DFT results

monoclinic ZrO2 (space group P21/c), Ga on Zr's site next to N on O's site, charge +1, spin 1/2, on the O site with 3 Zr at a mean 2.09 Å, about C1 symmetry, nucleus: Zr with 7 O at 2.02 to 2.37 Å, 3.29 Å from the atom with the most spin | hybrid DFT (HSE06) (remark: this charge is never the stable one) | ⁹¹Zr quadrupole coupling constant C$_{Q}$: 38.6 MHz | quadrupolar asymmetry parameter η$_{Q}$: 0.41 | ∫(ρ↑ − ρ↓) dV over the atom's Voronoi cell: 0.009 electrons | s contribution to the site's PAW-sphere spin magnetisation: 0.002 electrons | p-orbital spin population in the atom's PAW sphere: 0.001 electrons | N$_{d}$↑ − N$_{d}$↓ in the atom's PAW sphere: 0.005 electrons